DFT results

| Crystal | Space group | Functional | Energy of formation [eV/atom] |
|---|---|---|---|
| Ca16VSi7O32 | P1 | DFT (r2SCAN) | -3.27 |
| BaSe2 | C2/c | r2SCAN+rVV10 | -1.63 |
| AgCd2AlSe4 | #121 | DFT (r2SCAN) | -0.75 |
| MgTaRh2 | #123 | DFT (r2SCAN) | -0.60 |